hexagonal ordered W0.875Mo0.125Se2 (P-6m2), molybdenum-site vacancy (VMo) / r2SCAN+rVV10 with HSE06 band edges / E(0/−) - E_VBM 0.49 eV / E_CBM - E(0/−) 0.99 eV / E(−/2−) - E_VBM 1.01 eV / E_CBM - E(−/2−) 0.48 eV
monoclinic SrP3 (C2/m), germanium substituting for phosphorus (GeP), 4i site at (0.42, 0, 0.13) / r2SCAN with HSE06 band edges / E(0/−) - E_VBM 0.04 eV / E_CBM - E(0/−) 0.93 eV
hexagonal RbZnBe3F9 (P-6c2), terbium substituting for zinc (TbZn) / DD-RSH-CAM (remark: 4f levels left out) / E(+/−) - E_VBM 11.93 eV / E_CBM - E(+/−) 2.15 eV
orthorhombic SrLuCuS3 (Cmcm), copper-site vacancy (VCu) / HSE06 (remark: further charges may be stable) / E(+/−) - E_VBM 0.06 eV / E_CBM - E(+/−) 2.21 eV